## Al$_{4}$CuIr$_{5}$(1 1 0) surface (P4/mmm), 4.2 Å thick layer
HSE06 results
workfunction: 4.95 eV

## ZrMoGe (Pnma), (001) surface, 4.1 Å film
r2SCAN results
specific surface energy: 2.31 J m⁻²